DFT results

1. BaMgGe2 [Pnma, No. 62]: r²SCAN Ba 5d partial density of states at the Fermi level per eV per Ba atom 0.18, Ge 4s partial density of states at the Fermi level per eV per Ge atom 0.044, Ge 4p partial density of states at the Fermi level per eV per Ge atom 0.17
2. SrMg5Si3 [Cmcm]: r²SCAN Sr 4d partial density of states at the Fermi level per eV per Sr atom 0.024, Si 3p partial density of states at the Fermi level per eV per Si atom 0.078